Computed values

Formula	Symmetry	Method	Result
CoP₂F₁₂	P1̄	r²SCAN+U+rVV10	minimum P–F interatomic distance 1.55 Å; minimum Co–F interatomic distance 2.05 Å
PtCo₂Nb	P4/mmm	r²SCAN	minimum Co–Pt interatomic distance 2.63 Å; minimum Nb–Co interatomic distance 2.63 Å
Al₃Ti₂	P4/m	r²SCAN	minimum Ti–Al interatomic distance 2.69 Å; Al–Al nearest-neighbor distance 2.71 Å
Ga₆CuCa₂	P3̄m1	r²SCAN	minimum Cu–Ga interatomic distance 2.57 Å; minimum Ca–Ga interatomic distance 3.09 Å
Ni₉Hf₂Te	P4/mmm	r²SCAN	Ni–Ni nearest-neighbor distance 2.60 Å; minimum Hf–Ni interatomic distance 2.61 Å; minimum Ni–Te interatomic distance 2.61 Å
Os₂SrBa₃O₉	P3̄m1	r²SCAN	minimum Os–O interatomic distance 1.90 Å; minimum Sr–O interatomic distance 2.35 Å; minimum Ba–O interatomic distance 2.90 Å
CrTaB₃	Cmcm	r²SCAN	B–B nearest-neighbor distance 1.76 Å; minimum Cr–B interatomic distance 2.19 Å; minimum Ta–B interatomic distance 2.39 Å
CuMn(PO4)2	P21/m	r²SCAN+U	minimum P–O interatomic distance 1.52 Å; minimum Cu–O interatomic distance 1.82 Å; minimum Mn–O interatomic distance 1.87 Å
Nb₃MnMg₄N₈	R3̄m	r²SCAN	minimum Nb–N interatomic distance 2.13 Å; minimum Mn–N interatomic distance 2.17 Å; minimum Mg–N interatomic distance 2.20 Å
Ir₆WZr	P6̄m2	r²SCAN	Ir–Ir nearest-neighbor distance 2.67 Å; minimum W–Ir interatomic distance 2.75 Å; minimum Zr–Ir interatomic distance 2.78 Å
Ca2Cu3In	Fmmm	r²SCAN	Cu–Cu nearest-neighbor distance 2.42 Å; minimum Cu–In interatomic distance 2.61 Å; minimum Ca–Cu interatomic distance 3.07 Å; minimum Ca–In interatomic distance 3.20 Å
AlIrZr	P6̄2m	r²SCAN	minimum Ir–Al interatomic distance 2.54 Å; minimum Zr–Ir interatomic distance 2.80 Å